{"formula": "one Re atom on free-standing monolayer GaS with one S vacancy in the upper face", "case": "where it lands from above, in a periodic sheet of 63 atoms", "xc": "r²SCAN+rVV10", "highest filled level relative to the vacuum (on the atom's side) [eV]": -6.18, "lowest empty level relative to the vacuum (on the atom's side) [eV]": -4.24}